DFT results

At the PBEsol on HSE06 geometries level, Ga on Al's site in α-Al2O3 in R-3c (charge +1, spin 1/2, about C1 symmetry, nucleus: Al with 6 O at 1.85 to 1.97 Å, 3.33 Å from the atom with the most spin) (remark: the isotropic part lacks core polarization) shows a ²⁷Al isotropic hyperfine coupling constant of -7.22 MHz and a b(²⁷Al) = (A$_{∥}$ − A$_{iso}$)/2 of 0.64 MHz.
At the r²SCAN on HSE06 geometries level, silicon on the nitrogen site in AlN (charge 0, spin 1/2, about C1 symmetry, nucleus: Al with 4 N at 1.87 to 1.90 Å, 4.84 Å from the atom with the most spin, mean of 2 alike) (remark: rough, as it's sensitive to the k-mesh; the isotropic part lacks core polarization) shows a ²⁷Al isotropic hyperfine coupling constant of 7.48 MHz and a b(²⁷Al) = (A$_{∥}$ − A$_{iso}$)/2 of 1.79 MHz.